According to r²SCAN, Ca2PdIrIn (Pnma) has a ΔE_f of -0.64 eV atom⁻¹.

At the HSE level, MgGa2O4 (R3m) shows a ΔE_f of -2.26 eV atom⁻¹.

According to HSE, Li2AlGaTe4 (Pc) has a ΔE_f of -0.81 eV atom⁻¹.

At the r²SCAN level, AlGaPSb (Pm) shows a ΔE_f of -0.36 eV atom⁻¹.

According to GGA-PBEsol, MoFeIrSi (R3m) has a ΔE_f of -0.30 eV atom⁻¹.

At the r²SCAN+rVV10 level, Ti4AlN3 MAX phase (remark: doubtful: it includes the strain energy of another functional's geometry) shows a ΔE_f of -1.71 eV atom⁻¹.

At the MS0 level, MoRu2Al6 (Fmmm) shows a ΔE_f of -0.52 eV atom⁻¹.

According to PET-OMat-S (machine-learned potential), Hf5WCo4 (P4/mmm) has a ΔE_f of -0.30 eV atom⁻¹.

At the r²SCAN level, Ti2VPt (Ama2) shows a ΔE_f of -0.64 eV atom⁻¹.

According to r²SCAN, BaSr2Lu2O6 (I4/mmm) has a ΔE_f of -3.25 eV atom⁻¹.

According to LDA, Y2Cu2In (P4/mbm) (remark: doubtful: it includes the strain energy of another functional's geometry) has a ΔE_f of -0.44 eV atom⁻¹.

At the r²SCAN+SOC level, SrCu3Al2 (P6/mmm) shows a ΔE_f of -0.21 eV atom⁻¹.

According to PET-OMat-S (machine-learned potential), Ta3Zr2CN4 (P3m1) has a ΔE_f of -1.09 eV atom⁻¹.

At the r²SCAN+SOC level, Sc4AuCu2Zn (R-3m) shows a ΔE_f of -0.49 eV atom⁻¹.

According to GGA-PBEsol, Cu3Co2PtNi2 (Fmmm) has a ΔE_f of 0.09 eV atom⁻¹.

According to GGA-PBEsol, W3NbAl2N2 (P3m1) has a ΔE_f of -0.27 eV atom⁻¹.

At the r²SCAN level, Pb2STe (Cmmm) shows a ΔE_f of -0.56 eV atom⁻¹.

At the GGA-PBEsol level, Ti6SiGe5 (C2) shows a ΔE_f of -0.70 eV atom⁻¹.

According to GGA-PBEsol, Ga5N2PAs2 (Imm2) has a ΔE_f of -0.24 eV atom⁻¹.

At the rMS-RPBEl level, PbGe2Se2Te (P3m1) shows a ΔE_f of -0.18 eV atom⁻¹.

According to GGA-PBEsol, Ca2HfSe4 (P21/m) has a ΔE_f of -1.54 eV atom⁻¹.

At the OFR2 level, ZnMn2TiO6 (R3) (remark: doubtful: it includes the strain energy of another functional's geometry) shows a ΔE_f of -2.18 eV atom⁻¹.

At the N12 level, Y3GeN (Pm-3m) shows a ΔE_f of -0.96 eV atom⁻¹.

According to r²SCAN, YScTl2Se4 (P2/m) has a ΔE_f of -1.54 eV atom⁻¹.